When triclinic K2F13 (No. 2) is calculated with r²SCAN, the field gradient Vzz (K) is 2.58 ×10²¹ V/m², the field gradient's asymmetry (K) is 0.92, the quadrupole coupling size (K) is 3.76 MHz and the highest NQR line (K) is 2.13 MHz.
We ran r²SCAN on tetragonal Sc4NiBi2 (No. 140) and found that its field gradient Vzz (Sc) is 1.04 ×10²¹ V/m², its field gradient's asymmetry (Sc) is 0.06, its quadrupole coupling size (Sc) is 5.53 MHz, its highest NQR line (Sc) is 1.18 MHz, its field gradient Vzz (Ni) is 5.25 ×10²¹ V/m² and its field gradient's asymmetry (Ni) is 0.00.
We ran r²SCAN on Ac(CN2)F (Cmcm) and found that its field gradient Vzz (Ac) is 22.6 ×10²¹ V/m², its field gradient's asymmetry (Ac) is 0.44, its field gradient Vzz (C) is -4.16 ×10²¹ V/m², its field gradient's asymmetry (C) is 0.02, its field gradient Vzz (N) is 1.14 ×10²¹ V/m² and its field gradient's asymmetry (N) is 0.78.
We ran r²SCAN on hexagonal LaYPd4Al2 (No. 187) and found that its field gradient Vzz (Al) is 3.51 ×10²¹ V/m², its field gradient's asymmetry (Al) is 0.00, its quadrupole coupling size (Al) is 12.4 MHz and its highest NQR line (Al) is 3.73 MHz.
We ran r²SCAN on YScB4 (P6/mmm) and found that its field gradient Vzz (Y) is -1.56 ×10²¹ V/m², its field gradient's asymmetry (Y) is 0.00, its field gradient Vzz (Sc) is 1.04 ×10²¹ V/m², its field gradient's asymmetry (Sc) is 0.00, its quadrupole coupling size (Sc) is 5.52 MHz and its highest NQR line (Sc) is 1.18 MHz.
When rhombohedral Ca3YNi8 (No. 160) is calculated with r²SCAN, the field gradient Vzz (Y) is 0.20 ×10²¹ V/m² and the field gradient's asymmetry (Y) is 0.00.
When La3Y (I4/mmm) is calculated with r²SCAN, the field gradient Vzz (Y) is -1.39 ×10²¹ V/m² and the field gradient's asymmetry (Y) is 0.00.
When cubic La12Fe6Sn (No. 204) is calculated with r²SCAN, the field gradient Vzz (La) is -9.59 ×10²¹ V/m², the field gradient's asymmetry (La) is 0.68, the quadrupole coupling size (La) is 47.8 MHz, the highest NQR line (La) is 9.73 MHz, the field gradient Vzz (Fe) is -2.98 ×10²¹ V/m² and the field gradient's asymmetry (Fe) is 0.61.
We ran r²SCAN on monoclinic CuSc5S4 (No. 12) and found that its field gradient Vzz (Cu) is -2.42 ×10²¹ V/m², its field gradient's asymmetry (Cu) is 0.28, its quadrupole coupling size (Cu) is 12.9 MHz and its highest NQR line (Cu) is 6.53 MHz.
We ran r²SCAN on orthorhombic BaCu2CrS4 (No. 23) and found that its field gradient Vzz (Ba) is 6.57 ×10²¹ V/m², its field gradient's asymmetry (Ba) is 0.43, its quadrupole coupling size (Ba) is 37.5 MHz, its highest NQR line (Ba) is 19.3 MHz, its field gradient Vzz (Cu) is -8.28 ×10²¹ V/m² and its field gradient's asymmetry (Cu) is 0.03.
We ran r²SCAN on tetragonal YRu2B2 (No. 139) and found that its field gradient Vzz (B) is 1.73 ×10²¹ V/m², its field gradient's asymmetry (B) is 0.00, its quadrupole coupling size (B) is 1.70 MHz and its highest NQR line (B) is 0.851 MHz.
We ran r²SCAN on cubic Ba5Pd6Ge6 (No. 229) and found that its field gradient Vzz (Pd) is -8.10 ×10²¹ V/m², its field gradient's asymmetry (Pd) is 0.00, its quadrupole coupling size (Pd) is 129 MHz, its highest NQR line (Pd) is 38.8 MHz, its field gradient Vzz (Ge) is -2.91 ×10²¹ V/m² and its field gradient's asymmetry (Ge) is 0.00.